{"compound": "yttrium indium nitride (Y2InN3)", "space_group": "P-3m1", "method": "GGA-PBE", "calculated band gap [eV]": 0.71}
{"compound": "ordered Ge0.25Si0.75O2", "space_group": "C2", "method": "PET-MAD-S 1.6 (machine-learned potential)", "volume [Å³ per atom]": 14.4}
{"compound": "InGaPAs", "space_group": "R3m", "system": "(0001) plane strained biaxially by -2.4%", "method": "DFT-LDA", "lattice constant a [Å]": 3.938, "lattice constant c [Å]": 20.23, "density [g/cm³]": 5.325, "mean distance to the nearest neighbour [Å]": 2.426, "shortest distance from In to its first shell of neighbours [Å]": 2.516, "longest distance from In to its first shell of neighbours [Å]": 2.521}
{"compound": "MoReS2Te2", "space_group": "P3m1", "system": "+1.5% equibiaxial strain in (0001), other strain components zero", "method": "PBE+D3(BJ)", "density of states within about 0.4 eV of the Fermi level [states/eV per atom]": 0.494, "energy relative to the unstrained cell [meV/atom]": 4.685, "mean in-plane stress, positive in tension [GPa]": 2.437}
{"compound": "InGaAs2", "space_group": "P3m1", "method": "MACE-MPA-0 (machine-learned potential)", "lowest optical phonon at the zone centre (negative if imaginary) [cm⁻¹]": 38.59}
{"compound": "erbium cobalt phosphide (Er2Co12P7)", "space_group": "P-6", "method": "GGA-PBE", "volume [Å³ per atom]": 11.9}
{"compound": "indium gallium aluminum arsenide (InGaAl4As6)", "space_group": "C222", "system": "(001) plane strained biaxially by -1.2%", "method": "r2SCAN meta-GGA", "hole mass (harmonic mean over directions) [m_e]": 0.237, "energy relative to the unstrained cell [meV/atom]": 2.495, "mean in-plane stress, positive in tension [GPa]": -1.406}
{"compound": "BiNb2Ge2Sb", "space_group": "P4mm", "system": "(100) plane strained biaxially by +1.6%", "method": "PW91", "density of states within about 0.2 eV of the Fermi level [states/eV per atom]": 0.302}
{"compound": "B2 iron rhodium", "space_group": "Pm-3m", "method": "r2SCAN meta-GGA", "bulk modulus [GPa]": 218}
{"compound": "gallium cobalt oxide (GaCoO3)", "space_group": "Pm-3m", "method": "GGA-PBEsol", "remark": "doubtful", "largest spin moment on one atom [μB]": 1.099}
{"compound": "cubic dititanium carbide", "system": "(110) plane strained biaxially by +0.8%", "method": "PET-MAD-S 1.6 (machine-learned potential)", "energy relative to the unstrained cell [meV/atom]": 1.746, "mean in-plane stress, positive in tension [GPa]": 2.381}
{"compound": "intermetallic CaPd2Cd", "space_group": "Fm-3m", "method": "PET-OMat-S (machine-learned potential)", "formation energy [eV per atom]": -0.56}